First-principles data

At the DFT-HSE06 level, Ga2MgTe4 in I-4 shows a calculated minimum direct energy gap of 2.42 eV.